Simulation summary

beta-Be3N2, +1.5% equibiaxial strain in (0001) | GGA-PBEsol | CBM effective mass: 0.34 mₑ